First-principles data

hydroxylated α-cristobalite SiO2(101) (single silanols, 4.9 OH/nm²), band of the O-H stretch of weakly hydrogen-bonded OH bonded to Si (2 modes per cell) at the reacting site after the step O-MoCl4* + SiH4 → O-MoHCl3* + SiH3Cl (earlier: MoCl5 binds at O-H and loses Cl as HCl), cell area 1.6 nm²; r²SCAN+rVV10 (remark: such values missed their lab check in r2SCAN+rVV10; noisy force constants; the product may have lower forms; rough for a hydrogen-bonded group); anharmonicity-corrected wavenumber (Morse model): 3539 cm-1
hydroxylated m-HfO2(-111) surface (OH coverage: 2.3 nm⁻² terminal, 2.3 nm⁻² bridging), band of the O-H stretch of hydrogen-bonded OH bonded to three Hf (one mode per cell) at the reacting site after the step O-H* + O-MoO2Cl* → (O)2MoO2* + HCl (earlier: MoO2Cl2 binds at O-H and loses Cl as HCl), cell area 1.3 nm²; r²SCAN+rVV10 (remark: such values missed their lab check in r2SCAN+rVV10; other bonds also changed, which the equation doesn't show; the product may have lower forms; rough for a hydrogen-bonded group); anharmonicity-corrected wavenumber (Morse model): 3417 cm-1
β-Si3N4(0001) with 6.0 NH2 and 6.0 NH per nm², band of the N-H stretch of weakly hydrogen-bonded NH2 bonded to Hf and Si (the lower in wavenumber of 2 such; one mode per cell) at the reacting site after the step N-H* + HfI4 → N-HfI3* + HI, 1.5 nm² cell; r²SCAN+rVV10 (remark: such values missed their lab check in r2SCAN+rVV10; the product may have lower forms; rough for a hydrogen-bonded group); anharmonicity-corrected wavenumber (Morse model): 3088 cm-1
hydroxylated α-Al2O3(0001) (15.3 bridging OH/nm²), band of the O-H stretch of weakly hydrogen-bonded OH bonded to two Al (one mode per cell) at the reacting site after the step O-H* + SiPh(OMe)3 → O-SiPh(OMe)2* + MeOH, cell area 1.4 nm²; r²SCAN+rVV10 (remark: such values missed their lab check in r2SCAN+rVV10; the product may have lower forms; rough for a hydrogen-bonded group); anharmonicity-corrected wavenumber (Morse model): 3597 cm-1